The ligand transfer Cl* + CH3COOH → CH3COO* + HCl, which hands CH3COO to a top Hf atom (originally bonded to 4 O and 3 Cl) on chlorinated monoclinic HfO2(-111), with 9.2 Cl per nm² (1.31 nm² cell) was studied in transition-state theory on ωB97M-V//r2SCAN+rVV10 (remark: r2SCAN+rVV10 missed its lab check on barriers; includes the strain of a crowded layer), where its log10(rate/s⁻¹) per free site, from the gas at 1 Torr and 150 °C equals -9.7, its log10(rate/s⁻¹) per free site, from the gas at 1 Torr and 250 °C equals -7.9, its log10(rate/s⁻¹) per free site, from the gas at 1 Torr and 350 °C equals -6.6, its log10 of the rate coefficient in s⁻¹ for crossing the activation barrier from the adsorbed state, 150 °C equals -4.5, its log10 of the rate coefficient in s⁻¹ for crossing the activation barrier from the adsorbed state, 250 °C equals -1.3 and its log10 of the rate coefficient in s⁻¹ for crossing the activation barrier from the adsorbed state, 350 °C equals 0.9.
Within HSE06 ΔSCF on r2SCAN+rVV10 geometries, an In atom (in C5H14InO; bonded to 2 C and O, and to O of the surface) of reacted InMe2(OiPr) (turned into C5H14InO (with H from the slab, on O)) on OH-terminated α-cristobalite SiO2(101) bearing 4.9 single Si–OH groups per square nanometer (coverage 0.61 per nm²) (remark: not checked against measurements; other products may be lower) is found to have a core-level In 3d5/2 binding-energy shift (relative to In bonded to O and 2 C in gaseous InMe2(OiPr)) of -0.27 eV.